bcc W Σ5 (310)[001] symmetrical tilt grain boundary with Mo impurity, 0.79 nm² per solute atom; RPBE (remark: only its sign in r2SCAN was checked against measurements); change in ideal work of separation per segregant atom, Rice-Wang thermodynamic model, segregant at its most favourable site on either fracture surface (negative if embrittling): -0.31 eV
Rh atom at the Σ3 twist boundary on the (110) plane of bcc Mo, 0.84 nm² per solute atom; RPBE (remark: only its sign in r2SCAN was checked against measurements); Rice-Wang change in work of separation per solute atom, solute left in its as-cleaved position (negative if embrittling): -0.44 eV
fcc Cu Σ17(410)[001] STGB with a solute Ge atom, 0.79 nm² per solute atom; DFT (PBEsol) (remark: only its sign in r2SCAN was checked against measurements); change in ideal work of separation per segregant atom, Rice-Wang thermodynamic model, segregant at its most favourable site on either fracture surface (negative if embrittling): -0.54 eV
Ti segregated at the Σ3 (112)[1-10] symmetric tilt grain boundary in fcc Ir, 0.72 nm² per solute atom; r2SCAN meta-GGA (remark: only its sign was checked against measurements); change in ideal work of separation per segregant atom, Rice-Wang thermodynamic model, segregant at its most favourable site on either fracture surface (negative if embrittling): -0.40 eV; solute-induced change in work of separation, with the solute at its most stable site on either fracture surface: -0.09 J m-2